| Crystal | Space group | Theory | Computed direct gap E_g^dir [eV] | Computed band gap including spin-orbit coupling [eV] | Computed smallest same-k valence-to-conduction gap with SOC [eV] |
|---|---|---|---|---|---|
| monoclinic C₁₄H₁₂Br₂N₂Pb | C2/c, #15 | HSE06 hybrid DFT | 3.15 | 3.08 | 3.08 |